With r2SCAN meta-GGA, we obtain for Sc$_{6}$HfIn$_{5}$ in Immm a d$_{NN}$(Sc–In) of 3.06 Å and a d$_{NN}$(Hf–In) of 3.16 Å.

With r2SCAN meta-GGA, we obtain for MgRhZn in Imma a CIE 1976 lightness of 77, an a* of 3, a CIE 1976 b* coordinate of 7 and a CIE 1976 a,b chroma of 8.

Calculations on Sc$_{4}$NiPd$_{2}$Zn in R-3m with r2SCAN meta-GGA yield a d$_{NN}$(Sc–Ni) of 2.73 Å, a d$_{NN}$(Sc–Pd) of 2.79 Å and a d$_{NN}$(Sc–Zn) of 2.87 Å.

Calculations on Y$_{3}$ScS$_{4}$ in Cmmm with HSE06 hybrid DFT yield a calculated E$_{g}$ of 0.00 eV.